First-principles data

Calculations on BaBr6Rb2Sr (P2_1/c) with HSE06 yield a calculated band gap of 5.8 eV.
With r2SCAN, we obtain for CrHf5Ru4 (Pmma) a calculated band gap of 0.0 eV.
With HSE06, we obtain for AcGaHfO5 (C2/c) a calculated band gap of 5.5 eV.
With HSE06, we obtain for CuFeP (P4/nmm) a calculated band gap of 0.0 eV.
Calculations on Ba8HfO24Ti7 (I4mm) with HSE06 yield a calculated band gap of 3.3 eV.
With HSE06, we obtain for NaCaBeF5 (C2/c) a calculated band gap of 8.9 eV.
Calculations on TlPbBiS3 (P21/m) with r²SCAN+rVV10 yield a calculated band gap of 0.8 eV.
Calculations on H6K2PtS6 (P-3) with HSE06 yield a calculated band gap of 3.1 eV.
With r2SCAN, we obtain for CaClLiMoO4 (P2_1/m) a calculated band gap of 4.5 eV.
Calculations on Ni2PdPtTe6 (R3) with HSE06 yield a calculated band gap of 0.0 eV.
Calculations on C22H32N12O10Zn (P-1) with HSE06 yield a calculated band gap of 3.8 eV.
Calculations on Cl2Hg2O2Sr (P2_1/c) with HSE06 yield a calculated band gap of 3.1 eV.
Calculations on Au2MgPt (I-4m2) with HSE06 yield a calculated band gap of 0.0 eV.
With GW (G0W0 from r²SCAN), we obtain for ordered GeTe0.5Se0.5 (Pmc2_1) a calculated band gap of 0.4 eV.
Calculations on SiO2 (I-42d) with GW (G0W0 from r²SCAN) yield a calculated band gap of 9.8 eV. When SiO2 (phase not stated) is measured, the band gap is 9.0 eV (300 K).
Calculations on Po2SeSr3 (P-3m1) with HSE06 yield a calculated band gap of 2.2 eV.
Calculations on Mg3PdRu2Sn3 (P-62m) with HSE06 yield a calculated band gap of 0.0 eV.
Calculations on Zr6In2ON (I4/mmm) with r2SCAN yield a calculated band gap of 0.0 eV.
With HSE06, we obtain for cupric triflate (CuC2S2O6F6) (P-1) a calculated band gap of 4.1 eV.
With HSE06, we obtain for Mg2CoRhSb2 (Ibam) a calculated band gap of 0.0 eV.
Calculations on I3La3Ru (P2_1/m) with HSE06 yield a calculated band gap of 0.1 eV.
With HSE06, we obtain for BiNpPd (F-43m) a calculated band gap of 0.3 eV.
With HSE06, we obtain for AuCaRh (Imma) a calculated band gap of 0.0 eV.
With HSE06, we obtain for Hf4MnS8 (R-3m) a calculated band gap of 0.0 eV.
With HSE06, we obtain for K2MnI2Cl2 (C2/m) a calculated band gap of 4.5 eV.
With HSE06, we obtain for C9H9N5O (P-1) a calculated band gap of 2.5 eV.
Calculations on Ag4Cl7Hg (P-1) with r²SCAN+rVV10 yield a calculated band gap of 0.0 eV.
Calculations on MgO4V2 (P1) with HSE06 yield a calculated band gap of 2.6 eV.
With HSE06, we obtain for Ge2S5Tl2 (C2/c) a calculated band gap of 2.8 eV. In the lab, Ge2S5Tl2 (phase not stated) shows a band gap of 2.6 eV.
Calculations on Au2F8Ni (P2_1/c) with HSE06 yield a calculated band gap of 3.9 eV.
With HSE06, we obtain for AsGePt (Pbca) a calculated band gap of 0.4 eV.
Calculations on Br4F2K2V (I4/mmm) with HSE06 yield a calculated band gap of 2.5 eV.